## Ru2Co5Ni [I4/mmm]
PET-OMat-S (machine-learned potential) results
C44: 151.8 GPa
VRH Poisson's ratio: 0.212
longitudinal acoustic velocity (polycrystalline average): 5.372 km s⁻¹
transverse sound velocity v_t of the polycrystalline aggregate: 3.246 km s⁻¹
Debye temperature (elastic): 471.4 K

## RbKLu2P2O [I4mm]
DFT (PBEsol) results
ΔH_f: -1.51 eV per atom

## MgLa3Mn [Pm-3m]
PBEsol+DMFT results
max. long-lived d moment (PM state): 0.624 μ_B
maximum equal-time d-shell moment: 2.044 μ_B
mass enhancement m*/m: 1.243

## Ti3Ag2 [I4/mmm]
DFT (r2SCAN) results
unit-cell parameter a: 3.193 angstrom
c-axis lattice parameter: 16.61 angstrom
D_calc: 7.045 g/cm³
mean nearest-neighbour (NN) spacing: 2.789 angstrom

## IrCo2 [P-3m1], +2.4% biaxial strain in the (0001) plane, other dimensions held
DFT (LDA) results
density of states N(E) averaged over approximately E_F ± 0.4 eV: 1.383 states/eV per atom
maximum local spin moment: 1.550 μ_B

## Ti2ZnN [P63/mmc], +3.38% shear strain between [0001] and [11-20]
DFT (PBEsol) results
density of states N(E) averaged over approximately E_F ± 0.2 eV: 0.543 states/eV per atom
strain energy: 4.029 meV/atom
shear stress τ: 2.916 GPa

## Rh4AuMg3 [I4/mmm]
PET-MAD-S 1.6 (machine-learned potential) results
B_0: 146 GPa

## Ga5Al3N5As3 [Pm]
DFT (r2SCAN) results
ΔH_f: -0.08 eV per atom

## ordered Cd0.6Hg0.2Zn0.2S [R3m]
evGW0@r2SCAN results
computed lowest direct band-gap energy E_dir: 1.519 eV

## C2N2Se [Cmce], at 8 GPa
HSE06+D3(BJ) results
min. optical phonon freq. at Γ (imag. as negative): -32.45 cm⁻¹

## C23H11F5Se2S2 [P-1]
rVV10 results
min. optical phonon freq. at Γ (imag. as negative): 37.39 cm⁻¹

## ZrV3Rh12 [Im-3m]
PET-MAD-S 1.6 (machine-learned potential) results
mean atomic volume: 13.9 Å3/atom

## Ag3Pd5 [C2/m], C2/m order with 54% unlike pairs
hybrid DFT (HSE06) results
remark: doubtful: the average over energy may be far from the value at the Fermi level itself, and can even change the other way
density of states N(E) averaged over approximately E_F ± 0.2 eV: 0.482 states/eV per atom

## BaSe6 [C2/c]
SOGGA results
ΔH_f: -0.51 eV per atom

## PtCo2CuAl4 [R-3m]
DFT (r2SCAN) results
ΔH_f: -0.58 eV per atom

## RuPt4Ni3 [I4/mmm]
AM05 results
density of states N(E) averaged over approximately E_F ± 0.2 eV: 1.671 states/eV per atom
DOS spin polarization near E_F: -34.08 %
maximum local spin moment: 0.579 μ_B

## Sr2AgBi [Fm-3m]
DFT (PBEsol) results
min. optical phonon freq. at Γ (imag. as negative): 53.51 cm⁻¹

## Al5GaP5As [Pmm2], +4.5% shear strain between [001] and [010]
hybrid DFT (HSE06) results
mean nearest-neighbour (NN) spacing: 2.362 angstrom
minimum distance from Ga to its nearest neighbors: 2.357 angstrom
longest center-to-vertex distance in the Ga coordination polyhedron: 2.400 angstrom

## Lu3Si5N9O [Pbcm]
DFT (PBEsol) results
ΔH_f: -1.63 eV per atom

## MgAg2SiS2TeSe [Cc]
DFT (r2SCAN) results
ΔH_f: -0.44 eV per atom

## MnGe4S5 [I4]
PET-OMat-S (machine-learned potential) results
remark: not the ground state
ΔH_f: -0.28 eV per atom

## NbWRu2Rh2 [Imm2]
HSEsol results
remark: doubtful: this method may have relaxed the cell to another structure than the given one
density of states N(E) averaged over approximately E_F ± 0.2 eV: 0.793 states/eV per atom

## VCo3Ni2 [C2/m]
N12 results
remark: doubtful: it includes the strain energy of another functional's geometry
ΔH_f: -0.08 eV per atom

## Cs2Cu2HfSe4 [C222]
r2SCAN+rVV10 results
remark: doubtful
harmonic mean of the directional hole effective masses: 2.236 m_e